Task: estimate the r2SCAN+rVV10 with HSE06 band edges result for a PtSe2/ZrS2 heterobilayer (remark: this method failed a lab check: barrier for holes).
Answer: valence band step from PtSe2 to ZrS2 -1.06 eV

Task: estimate the r2SCAN+rVV10 with HSE06 band edges result for a MoSe2/HfSe2 heterobilayer (remark: this method failed a lab check: barrier for holes).
Answer: valence band step from MoSe2 to HfSe2 -0.244 eV

Q: What does r2SCAN+rVV10 with HSE06 band edges give for a ZrSeS/Bi2Te3 heterobilayer (remark: this method failed a lab check: barrier for holes)?
A: The valence band step from ZrSeS to Bi2Te3 is 0.530 eV.

Task: estimate the r2SCAN+rVV10 with HSE06 band edges result for a GaS/SbI3 heterobilayer (remark: this method failed a lab check: barrier for holes).
Answer: valence band step from GaS to SbI3 0.371 eV